Computed values

Calculations on a surface O atom (bonded to Ir, and to B of the adsorbate; 0.8 Å above the adsorbate-free surface's top heavy atom) beside intact adsorbed BCl3 on Ir(111), with a quarter layer of O in fcc hollows (2×2) (coverage 0.98 per nm²) with r2SCAN ΔSCF on r2SCAN+rVV10 geometries (remark: its lab check passed, but had no case like this; partly dissociated, with a bond stretched by over 18%; a bond of the surface opens) yield an O 1s core-level binding energy (CLBE, Fermi-level reference, aligned to one measured peak) of 529.51 eV. Calculations on the jump of one solute Ag atom into a neighboring Mo vacancy in Mo (space group Im-3m) (2.73 Å jump with fractional vector 0.5, 0.5, 0.5) with RPBE + a wind-force scattering model (remark: the same calculation in r2SCAN missed its lab check; its sign is often wrong in transition metals) yield a wind effective charge–resistivity product K for current along the hop direction (negative if the atom is pushed with the electrons) of -51 μΩ·cm. With r2SCAN+rVV10, we obtain for SiMe2(NMe2)2 adsorbed on bare rutile TiO2(110) (adsorbed without dissociation, 0.87/nm²) a substrate deformation energy E_def,sub of 0.71 eV, an energy cost of distorting the adsorbate from its free geometry to its adsorbed geometry of 0.90 eV, an interaction term of the adsorption energy, with adsorbate and surface in their deformed geometries of -3.03 eV and a nonlocal vdW term of the adsorption energy of -0.84 eV. Calculations on an isolated neutral Cr–Ta atom pair (ΔE = E_pair − ΣE_atom, lowest electronic state identified) with scalar-relativistic CCSD(T) (remark: not checked against measurements; lacks spin-orbit coupling, which matters here; less sure, as one determinant describes the pair poorly) yield a pair potential V(r) at r = 1.4 Å of 10.10 eV, a pair potential V(r) at r = 1.5 Å of 4.218 eV, a pair potential V(r) at r = 1.6 Å of 1.293 eV, a pair potential V(r) at r = 1.8 Å of -0.985 eV and a pair potential V(r) at r = 2 Å of -1.373 eV. With ωB97M-V//PBE0-D3(BJ), we obtain for the gas-phase reaction [Lu(OiPr)3]2 → 2 Lu(OiPr)3 (remark: not checked against measurements) a Δ_dissH(298 K) of 317.0 kJ mol⁻¹, a reaction Gibbs energy, ΔrG, at T = 298 K and p = 1 bar of 233 kJ mol⁻¹, a reaction Gibbs energy, ΔrG, at T = 500 K and p = 1 bar of 174 kJ mol⁻¹ and a reaction Gibbs energy, ΔrG, at T = 700 K and p = 1 bar of 115 kJ mol⁻¹. Calculations on gaseous SnH2(OH2) with PBE0-D3(BJ) yield a d_Sn-H (central atom-ligand bond) of 1.788 angstrom, a d_Sn-O (central atom-ligand bond) of 2.455 angstrom, an intrinsic atomic orbital charge on the central Sn of 0.25 e and a net Bader charge on the Sn center of 0.86 e. Calculations on the P63mc phase of ZnO incorporating 2.6×10²¹ Ga atoms per cm³ in place of 6.25% of its Zn atoms (periodically repeated neutral dopants, lattice constants fixed at the undoped r2SCAN values, no SOC) with HSE06 on r2SCAN geometries (remark: this method missed its lab check) yield an EF − EV of 3.951 eV, a blue shift of the absorption edge of 1.676 eV, an optical m* for n-type carriers of 0.529 m0 and an unscreened free-carrier plasma energy of 2.63 eV. Calculations on the gas-phase ion-pair formation e⁻ + ZnMe(OiPr) → Zn(OiPr)⁻ + CH3⁺ + e⁻ with CCSD(T)//ωB97X-D3(BJ) (remark: not checked against measurements) yield a thermodynamic threshold energy at 0 K of 11.35 eV. Calculations on HCOOH adsorbed on Cu(111) with rev-vdW-DF2 (remark: this method missed its lab check on binding energies) yield an adsorption free energy in the harmonic approximation at 200 °C and 10 Pa of 0.73 eV, an adsorption free energy in the harmonic approximation at 300 °C and 10 Pa of 0.96 eV and an adsorption free energy in the harmonic approximation at 400 °C and 10 Pa of 1.19 eV. Calculations on free-standing 1T-SnS₂ monolayer with B at the S site with r2SCAN+rVV10 with spin–orbit coupling (remark: the same atoms are lower as another defect; such values missed their lab check) yield a double donor level (2+/+) above Ev of 0.03 eV, a double donor level (2+/+) below Ec of 1.93 eV, a defect level ε(+2/+1) with respect to the vacuum level of -7.08 eV, a transition level (+/-) above Ev of 1.16 eV, a transition level (+/-) below Ec of 0.79 eV and a defect level ε(+1/-1) with respect to the vacuum level of -5.95 eV. With transition-state theory on rev-vdW-DF2//r2SCAN+rVV10, we obtain for the reaction SiH2* → SiH* + H* (decomposition of an adsorbed fragment; the group's H moves to a surface Si atom that is bonded to its site) bridging neighbouring atoms of two dimers in one row (Si and Si) on otherwise clean (2×1)-Si(001) with a lone P atom right below the active site (surface supercell of 2.36 nm²) (remark: r2SCAN+rVV10 missed its lab check on barriers) a base-10 logarithm of the barrier-crossing rate constant in s⁻¹ at 400 °C of 6.9, a base-10 logarithm of the barrier-crossing rate constant in s⁻¹ at 600 °C of 8.3, a base-10 logarithm of the barrier-crossing rate constant in s⁻¹ at 800 °C of 9.2 and a base-10 logarithm of the barrier-crossing rate constant in s⁻¹ at 1000 °C of 9.8. Calculations on the gas-phase reaction BH2(OH) → BH + H2O with transition-state theory on ωB97M-V//PBE0-D3(BJ) (remark: not checked against measurements; the saddle lies below the separated products) yield a log10 of the high-pressure-limit rate constant in s⁻¹ at 200 °C of -38.0, a log10 of the high-pressure-limit rate constant in s⁻¹ at 300 °C of -28.9 and a log10 of the high-pressure-limit rate constant in s⁻¹ at 400 °C of -22.5.